DFT results

F-43m phase of ZnTe with Br-for-Te substitution at 6.25% of the Te positions (doping level 1.1×10²¹ cm⁻³), periodic array of neutral dopants, at the undoped r2SCAN+rVV10 lattice, no spin-orbit coupling / DFT (r2SCAN) (remark: not checked against measurements; the band is ill-defined at some k-points) / spectral weight retained by the unfolded band at EF: 62 % / proportion of the band's wavefunction weight on Br sites at E = EF: 5.3 % / replaced-atom character of the undoped band at the Fermi surface: 2.9 %
rhombohedral InGaZnO4 (R3m) with Br substituting for 6.25% of the O (3.1×10²¹ dopants per cm³), crystal with Ga and Zn in separate layers, periodic array of neutral dopants, site beside 1 Ga and 3 Zn, at the undoped r2SCAN lattice, site symmetry 3m, no spin-orbit coupling / HSE06 on r²SCAN geometries (remark: not checked against measurements; the structure may be peculiar to so small a cell) / spectral weight retained by the unfolded band at EF: 66 % / proportion of the band's wavefunction weight on Br sites at E = EF: 1.0 % / replaced-atom character of the undoped band at the Fermi surface: 2.5 %
Br_S-doped cubic ZnS (F-43m) at 6.25% S-site occupancy (1.6×10^21 cm^-3), periodic array of neutral dopants, at the undoped r2SCAN lattice, no spin-orbit coupling / TASK on r²SCAN geometries (remark: not checked against measurements) / spectral weight retained by the unfolded band at EF: 67 % / proportion of the band's wavefunction weight on Br sites at E = EF: 0.8 % / replaced-atom character of the undoped band at the Fermi surface: 3.2 %
rutile GeO2 (P42/mnm) with a 2.08% H fraction on the O sublattice (1.5×10²¹ cm⁻³), periodic array of neutral dopants, at the undoped r2SCAN lattice, no spin-orbit coupling / LAK on r²SCAN geometries (remark: not checked against measurements) / spectral weight retained by the unfolded band at EF: 52 % / proportion of the band's wavefunction weight on H sites at E = EF: 0.8 % / replaced-atom character of the undoped band at the Fermi surface: 0.9 %
GaP (F-43m) with Ge on 6.25% of the P sites (1.5×10²¹ cm⁻³), periodic array of neutral dopants, at the undoped r2SCAN lattice, no spin-orbit coupling / LAK on r²SCAN geometries (remark: not checked against measurements) / spectral weight retained by the unfolded band at EF: 61 % / proportion of the band's wavefunction weight on Ge sites at E = EF: 17 % / replaced-atom character of the undoped band at the Fermi surface: 4.5 %